Computed values

At the PBEsol+DMFT level, CoPt4Ni3 (space group I4/mmm) (at 1.5 GPa) shows a calculated band gap Eg of 0.00 eV.
At the HSE06 level, IrMnO₄ (space group P2/m) (+1% biaxial strain in the (100) plane) (remark: doubtful) shows a maximum local spin moment of 3.251 μB.
According to PBEsol, Cu₄Ni₂PtCo (space group I4mm) has a transverse sound velocity vt of the polycrystalline aggregate of 2.461 km/s and a Debye temperature (elastic) of 364.8 K.
At the mBEEF level, CrTa₁₁ (space group Cmmm) (at 16 GPa) shows a mean density of states in a window of roughly ±0.4 eV centred on EF of 1.173 states/eV per atom.
According to r²SCAN+D3(BJ), C₈H₈Br₄ (space group P2₁/c) (at 1 GPa) has a hole effective mass mh* harmonically averaged over directions of 1.369 mₑ.
At the revTPSS level, ScOI (space group C2/m) shows a calculated Eg (direct) of 2.257 eV.
At the SCAN level, MoVZrN₃ (space group I4mm) (remark: doubtful: a missing or small moment may come from starting with too little spin, or none) shows a mean density of states in a window of roughly ±0.2 eV centred on EF of 0.416 states/eV per atom.
According to PBEsol, 21H-SiC (space group P3m1) (-3% biaxial strain in the (0001) plane) has a calculated band gap Eg of 1.30 eV. As measured, unstrained SiC (4H, P63mc) has a band gap of 3.25 eV (indirect).
At the PBEsol+DMFT level, AlCu₆Ti₅ (space group Immm) (+0.8% biaxial strain in the (010) plane) shows a calculated band gap Eg of 0.00 eV.
According to HSE06+D3(BJ), Pt₃V₂S₄Se₆ (space group P3m1) (+1.5% biaxial strain in the (0001) plane) has a maximum local spin moment of 1.385 μB.
According to evGW0@r²SCAN, PdSBr (space group C2/m) has a calculated band gap Eg of 1.84 eV.
According to WC, CuAu I (+1.6% uniaxial strain along [110]) has a mean density of states in a window of roughly ±0.2 eV centred on EF of 0.304 states/eV per atom, a strain energy of 0.910 meV/atom and a stress along the uniaxial loading direction (positive for tension) of 0.583 GPa.